Computed values

When γ2-Mn5Al8 (R3m) is calculated with DFT-r2SCAN, the bulk elastic modulus is 87 GPa.

When MgRhPdCu (F-43m) is calculated with DFT-r2SCAN, the bulk elastic modulus is 150 GPa.